formula & space group & system & theory & remark & ⁹¹Zr nuclear quadrupole coupling constant (NQCC) [MHz] & η$_Q$ & Voronoi spin population of the atom [electrons] & integrated s spin density inside the atomic PAW sphere [electrons] & p contribution to the site's PAW-sphere spin magnetisation [electrons] & atomic d spin population ρ$_d$ (PAW sphere) [electrons] \\
\hline
ordered Hf$_{0.5}$Zr$_{0.5}$O$_2$ & Pc, No. 7 & substitutional Y impurity at the Hf site, polar orthorhombic phase, Hf and Zr in alternate (001) planes, charge +1, spin 1, about C1 symmetry, nucleus: Zr with 7 O at 2.06 to 2.24 Å, 4.21 Å from the atom with the most spin & hybrid DFT (HSE06) & a lower, rearranged state exists; the defect's images may have set the spin's place & 30.9 & 0.20 & -0.022 & -0.003 & -0.001 & -0.017 \\
monoclinic ZrO2 & P21/c & Zn on Zr's site, charge -1, spin 1/2, about C1 symmetry, nucleus: Zr with 7 O at 2.08 to 2.20 Å, 2.08 Å from the atom with the most spin & hybrid DFT (HSE06) & this charge is never the stable one & -36.7 & 0.28 & -0.019 & -0.003 & -0.001 & -0.014 \\